| Compound | Space group | System | Functional | Remark | Surface energy γ [J/m2] |
|---|---|---|---|---|---|
| B2 LuZn | Pm-3m | (100) surface | r2SCAN meta-GGA | - | 1.6 |
| Nb₂Mn₃Ir(101̄0) surface | P6₃/mmc | - | r2SCAN meta-GGA | - | 2.2 |
| LiAg₃Cu₄Al₈Te₁₆(100) surface | I4̄ | - | r2SCAN meta-GGA | - | 0.4 |
| Ag2BiCuSe4 | I-42m | (112) surface | r2SCAN+rVV10 | - | 0.4 |
| parakeldyshite (Na₂ZrSi₂O₇) | P1̄ | (110) surface | r2SCAN meta-GGA | - | 1.0 |
| Ho₃ScO₆(213̄4) surface | R3̄ | - | r2SCAN meta-GGA | - | 1.4 |
| α-zinc diphosphide(111) surface | - | - | r2SCAN meta-GGA | - | 0.8 |
| NaCuSe₂(012) surface | P2₁/c | - | r2SCAN meta-GGA | may be polar | 0.3 |
| K₂FeC₄O₄(012) surface | Fddd | no spin | r2SCAN meta-GGA | perhaps lowered by a distortion | 0.2 |
| NiGaAl(211) surface | F4̄3m | no spin | DFT (PBEsol) | - | 1.5 |
| Zn₂InSbO₆(101̄4) surface | R3 | - | r2SCAN meta-GGA | - | 1.4 |
| zabuyelite (lithium carbonate) | - | (102̄) surface | r2SCAN+rVV10 | - | 0.5 |